crystal	space group	experiment	method	result
open-framework silicon (Si24)	Cmcm	band gap 1.3 eV (open-framework Si24, quasidirect)	N12-SX	calculated band-gap energy 1.12 eV
FeCuN	P4/nmm	-	PBEsol	near-Fermi-level density of states (DOS, window half-width ≈ 0.2 eV) 0.778 states/eV per atom; electron spin polarization in an energy window around EF -47.72 %; G_VRH 61.22 GPa; E_VRH 167.2 GPa; elastic modulus C11 351.0 GPa; elastic modulus C12 207.2 GPa